First-principles data

According to RPBE//rev-vdW-DF2, the reaction W((CH3)3CN)2(N(CH3)2)2* → W((CH3)3CN)2(N(CH3)2)* + N(CH3)2* on W(110) (remark: the top lies below the separated reactants or products) has an energy barrier for the surface reaction from the adsorbed initial state of -0.05 eV and an energy of the activated complex relative to the reactant in the gas phase of -0.67 eV.
According to B2GP-PLYP-D3(BJ)//ωB97X-D3(BJ), electron-impact cracking of AsOI gas to AsI⁺ + O + 2e⁻ (remark: not checked against measurements) has a thermodynamic threshold (T = 0 K) of 13.37 eV.
According to rev-vdW-DF2 on r²SCAN+rVV10 geometries, the reaction Si-O + H2 → Si-H + H-O of one molecule with one Si-O bond in SiOCN (amorphous, 11 at% H, model formula Si40O40N18C10H14) (at one 1.66 Å bond picked for a low product, with the attacked Si bonded to 2 O, 1 N and 1 C, and the leaving O to 2 Si at an angle of 172° to the bond) (remark: barely checked against measurements; the glass is a bond-switching model; probably about 0.2 eV too low, to judge by coupled cluster on molecules) has an E(TS) − E(free molecule) − E(empty glass) of 2.17 eV and an energy barrier relative to the most stable pre-reaction complex at the bond of 2.10 eV.
According to ωB97M-V//ωB97X-D3(BJ), H⁻ formation from gaseous IrH3 by electron-induced ion-pair dissociation, leaving IrH2⁺ (remark: not checked against measurements) has a thermodynamic threshold (T = 0 K) of 11.08 eV.
According to r2SCAN meta-GGA, the Al_Mo + O_i defect complex in Mo in Im-3m (separated by 2.57 Å, 2 host atoms adjacent to both, 5 Mo around O, 108-site supercell) (remark: not checked against measurements; the interaction reaches far, so further shells and periodic images may matter) has a binding energy of the complex (positive if association is favoured) of 0.224 eV.
At the r²SCAN-D4//ωB97X-D3(BJ) level, dissociative ionization of gaseous SiH(OH)3 by electron impact to give SiH(OH)2 + OH⁺ + 2 e⁻ (remark: not checked against measurements) shows a thermodynamic threshold (T = 0 K) of 18.53 eV.
According to r²SCAN-D4//ωB97X-D3(BJ), the gas-phase dissociative ionization e⁻ + Pt(MeCp)Me2 → PtMe2 + MeCp⁺ + 2 e⁻ (remark: not checked against measurements; a ground state's spin is unsure) has a thermodynamic threshold (T = 0 K) of 10.07 eV.
At the DD-r²SCAN level, Ti_Sn in cassiterite (SnO2) (lowest-energy structure taken separately for each charge) (remark: not checked against measurements) shows a relaxation volume of the defect with charge 0 of -4.8 Å^3, a rate of change of formation energy with (001) in-plane biaxial tensile strain at charge 0 of 57 meV/% and a strain coefficient of the formation energy for uniaxial stress along [100], tension positive, charge state q = 0 of 11 meV/%.
At the transition-state theory on PBEsol with r²SCAN+rVV10's prefactor level, an isolated Ir adatom at an Zn-alloyed A-type step edge on Ir(111) (Zn in alternate edge sites) (remark: the same calculation in r2SCAN+rVV10 missed its lab check on barriers; the adatom is metastable, as it's lower once it enters or rearranges the surface; the added element's arrangement is assumed; the prefactor is assumed, and may be tenfold off; only a scale, as the barrier is under 3 kT) shows a push-out rate per path for descending the step at 25 °C of 2.2e+11 s⁻¹, a push-out rate per path for descending the step at 100 °C of 3.6e+11 s⁻¹, a push-out rate per path for descending the step at 250 °C of 6.4e+11 s⁻¹ and a push-out rate per path for descending the step at 400 °C of 8.8e+11 s⁻¹.
According to ωB97M-V//r²SCAN+rVV10, the reaction Al(NMe2)* + F* + HNMe2(g) → Al(NMe2)2* + HF(g) at the added Al atom (originally bonded to 5 F) on AlF3/α-AlF3(01-12) with one AlF3 unit added (surface area of 1.92 nm² per cell) (remark: not checked against measurements) has a ΔE_rxn for the ligand-uptake step of 0.75 eV.
According to PBEsol on HSE06 geometries, Fe_Ti in rutile TiO2 (charge 0, spin 2, about D2h symmetry, nucleus: Ti with 6 O at 1.93 to 1.99 Å, 2.9 Å from the atom with the most spin, mean of 2 alike) (remark: not checked against measurements) has a ⁴⁷Ti quadrupolar coupling constant of -19.1 MHz.
According to scalar-relativistic PBE0, an isolated pair of neutral Sc and Bi atoms (lowest electronic state found, spin-unrestricted) (remark: unlike r2SCAN's) has a number of excess majority-spin electrons at a distance of 1.6 Å of 0.00.
According to PBE0-D3(BJ)//ωB97X-D3(BJ), the gas-phase dissociation RuF6 → RuF5 + F (remark: not checked against measurements) has a bond strength (BDE, 0 K) of 1.70 eV.
According to binary-encounter-Bethe (BEB) theory on Hartree-Fock orbitals with an ωB97M-V threshold, gaseous Sn(vinyl)2 (name: divinyltin) (remark: not checked against measurements) has a maximum of the total ionization cross section σ_ion(E) for electron collisions of 14.4 Å² and an electron impact energy at maximum σ_ion of 63 eV.
At the r²SCAN+rVV10 level, fluorinated monoclinic HfO2 (001) surface with 7.6 F in bridging sites per nm², after 3.8 HF per nm² adsorbed (surface area of 1.05 nm² per cell) (remark: from a provisional projection; the starting surface has a lower form) shows an initial-state average ICOHP of the back bonds to Hf left unbroken, for surface O that gains 1 added H neighbors of -7.29 eV and an ICOHP_avg,after of retained O–Hf back bonds for surface O coordinated by 1 added H of -4.94 eV.
According to RPBE//r²SCAN+rVV10, the reaction Ga* + 3 F* + 2 CH4(g) → Ga vacancy + GaF(CH3)2(g) + 2 HF(g) at a top Ga atom (originally bonded to 6 F) on GaF3(01-12) at its sixfold site (2.01 nm² cell) (remark: r2SCAN+rVV10 missed its lab check on which materials etch) has a net reaction energy per atom removed of 3.57 eV.
At the rev-vdW-DF2//r²SCAN+rVV10 level, the ligand transfer F* + GeCl4 → Cl* + GeFCl3, which hands Cl to a top Ga atom (originally bonded to 3 F and 2 O) on fluorine-passivated β-Ga2O3(010) with 11.6 fluorine atoms per nm² (surface area of 1.37 nm² per cell) (remark: not checked against measurements; the surface is metastable, as it has a lower form) shows an adsorption energy of the unreacted molecule (negative = exothermic) of -0.61 eV and a ΔE_rxn (separated reactants → adsorbed products, before desorption) of -0.35 eV.
According to r²SCAN+rVV10, the short-circuited Ru/wz-AlN/Ru heterostructure with all layers (0001)-oriented (6 cation planes thick, hcp Ru strained to fit the film, abrupt single-domain model) (remark: the same calculation in HSE06 missed its lab check; the film is so thin that its interfaces distort its middle; sensitive to the k-mesh) has an electron Schottky barrier height with polarization pointing away from the interface of 3.05 eV, a Schottky barrier for electrons Φ_Bn (P toward the contact) of 3.20 eV, a hole injection barrier at the electrode from which the polarization points away of 1.88 eV and a Schottky barrier for holes Φ_Bp (P toward the contact) of 1.73 eV.
At the PBEsol + non-self-consistent spin-orbit coupling on rescaled r²SCAN geometries level, a free-standing 0.55 nm diameter [110] nanowire of Au in Fm-3m (4 atoms per repeat) shows an electronic density of states at the Fermi energy, N(E_F) of 0.312 states/(eV atom).
According to transition-state theory on optB88-vdW//r²SCAN+rVV10 (no better than guessing on published processes), the initial uptake of RuO4 after the inhibitor acetic acid (100 Pa; a layer with a one-molecule gap in each cell wherever it stays, which leaves SiOCH with none) on bare Cu(111) vs. methylated a-SiO2 as a SiOCH model (2.8 nm⁻² Si-CH3, 1.4 nm⁻² OH) (precursor pressure of 10 Pa) (remark: r2SCAN+rVV10 missed its lab check on sticking probabilities; first steps on ideal surfaces, not a film's selectivity; one patch of a glass that a learned potential made; the slab may have a lower form; this approach missed its lab check on selectivity; uptake on Cu(111) is rough; uptake on SiOCH may be too low) has a base-10 logarithm of the uptake rate on Cu(111) relative to SiOCH at 150 °C of 12.0.
According to HSE06 hybrid DFT, a Si dangling bond with three Si back-bonds near the SiO2/Si0.75Ge0.25(001) interface, the Si0.75Ge0.25 strained to Si (0.8 Å into the Si0.75Ge0.25 from interface 2, total charge 0, reaction: Si-H → bare Si + H in a nearby bond) (remark: one path at one site in one model; more than one step, with one saddle converged; this method missed its lab check) has an E_a (forward) of 2.46 eV.
According to HSE06 hybrid DFT, Br_O in B-Ta2O5 (4e position, CN = 2 (Ta), average neighbour distance 1.91 Å) (remark: a further charge may be stable; this method missed its lab check) has a max. stable charge state q of 3 e and a lowest stable charge state of 0.00 e.
According to scalar-relativistic ωB97M-V, a pair of neutral Cr and Tl atoms in vacuum (head-on approach along the lowest potential curve found, at the stated c.m. energy) (remark: not checked against measurements; lacks spin-orbit coupling, which matters here) has a closest-approach distance at 1 eV of 2.149 Å, a closest-approach distance at 3 eV of 1.993 Å, a closest-approach distance at 10 eV of 1.729 Å, a closest-approach distance at 30 eV of 1.456 Å and a closest-approach distance at 100 eV of 1.147 Å.
At the GGA-PBEsol level, randomly distributed substitutional Fe on Si sites in FeSi2 in P4/mmm (6.2 per 100 lattice sites, i.e. 9% of the Si sublattice, ferromagnetic initialization) shows a shortest Fe–Fe distance of 2.34 Å, a closest Fe···Si contact of 2.24 Å and a shortest Si–Si distance of 2.31 Å.
At the LAK on r²SCAN geometries level, a Ga atom (neighbours O at 1.91, 1.93, 2.00 and 2.10 Å; H at 1.57 Å; nearest metal Ga at 3.09 Å; 1.57 Å from the defect) at an O vacancy holding one H (charge -1; as H on metal; the missing O was bonded to 1 In and 2 Ga; nearest metals Ga at 1.9 Å, In at 2.0 Å, Ga at 2.4 Å, Ga at 3.4 Å and Ga at 3.6 Å) in a-InGaO (In:Ga = 1:5) (remark: such values missed their lab check; a learned potential made the glass; metals trap two of the electrons, and in HSE06 such forms are almost never as stable as charge +1; the sign means little, as η is near 1) shows a gallium-71 quadrupolar coupling C_Q of -20.2 MHz and an EFG asymmetry parameter η of 0.93.
According to r²SCAN+rVV10, the etch step (*Ge)3GeH + CF2(g) → (*Ge)2GeH-CF2-*Ge (CF2 inserting into the Ge-Ge back bond) on H-Ge(111) surface with each top Ge atom singly terminated (simulation cell of 1.25 nm²) has a change in the slab's outward dipole per simulation cell on going from the unreacted surface to the saddle point of -0.02 e Å, a charge q on the reacting C at the TS geometry by Hirshfeld partitioning of 0.08 e and a change Δp in the outward component of the cell's electric dipole moment from the starting surface to the final state with products adsorbed of -0.19 e Å.
At the r2SCAN meta-GGA level, P substituting for Si at the 90° Si-core basal Shockley partial in SiC in P6_3mc (4H polytype, Burgers vector 1/3⟨1-100⟩, line along ⟨11-20⟩, glide plane (0001), core structure: glide set, with the double-period reconstruction, one defect per 12.3 Å of line) shows a P nearest-neighbour distance at the dislocation core (q = +1) of 1.8 Å, a q_Löwdin(P) at the dislocation core, defect charge q = +1 of 0.92 e, a distance from the dislocation core center to the most stable site, q = +1 of 2.6 Å and an excess Voronoi volume, in the undecorated dislocation core, of the lowest-energy site for defect charge +1 of 12.3 %.
According to ωB97M-V/SMD//B3LYP-D4, the fourth intermediate in the aqueous cleavage of the Ge-O bond of Ge(OH)2F-OSiH3 (a cluster model of SiGe's oxide) by HF (3 further explicit waters, etchant at 1 mol/L, associative path; at this point: adduct) has a Ge(central)–O(leaving) Wiberg index of 0.34, an IAO charge on the central Ge atom of 1.78 e and a q_IAO(leaving O) of -0.82 e.
At the transition-state theory on rev-vdW-DF2//r²SCAN+rVV10 level, the reaction aniline → NHPh* + H* (by N-H scission) on amorphous Al2O3 with 7.2 OH/nm² (lateral cell area 1.11 nm², under 10 Pa of gas) (remark: this method missed its lab check on sticking probabilities; one patch of a glass that a learned potential made; other bonds change too; the slab has a lower form; with estimated vibrations) shows a common logarithm of the forward reaction rate coefficient (per second, from the adsorbed state) at 250 °C of 1.4.
At the r2SCAN meta-GGA level, an O atom (bonded to 1 In and 2 Zn; 3.73 Å from the defect) at interstitial H (charge -1; as a hydroxyl; nearest metals Zn at 2.4 Å, Zn at 2.5 Å, In at 2.6 Å, In at 2.6 Å and In at 2.8 Å) in a-InZnO (In:Zn = 1:2) (remark: such values missed their lab check; a learned potential made the glass; it may ionize in a larger cell; metals trap two of the electrons, and in HSE06 such forms are almost never as stable as charge +1; includes a lasting rearrangement of the glass) shows a C_Q (e²qQ/h) of ¹⁷O of 3.82 MHz and an EFG asymmetry parameter η of 0.56.
At the HSE06 hybrid DFT level, near-interface oxygen vacancy in a-HfO2/a-In2O3 (d = 1.3 Å from interface 1 into a-In2O3, first shell 1 Hf / 3 In) (remark: one site in one model; one charge is only metastable; a nearby site is lower; a lower state of another sort isn't counted; not converged with the cell's size; a lower structure may be missing; this method missed its lab check) shows an E(+2/0) − E_V, with E_V of amorphous In2O3 of 3.15 eV, an E_CBM(a-In2O3) − ε(+2/0) of -1.12 eV, an E(+2/0) − E_V, with E_V of amorphous HfO2 of 3.43 eV and an E_CBM(a-HfO2) − ε(+2/0) of 2.13 eV.
At the r²SCAN with semicore states level, an O atom (bonded to 2 Ga and 1 Zn at 1.89 to 2.02 Å) in non-crystalline InGaZnO4 formed by cooling at 3 kelvin per picosecond (quenched structure 3, no defects) (remark: such values missed their lab check; a learned potential made the glass) shows a C_Q (e²qQ/h) of ¹⁷O of -1.81 MHz.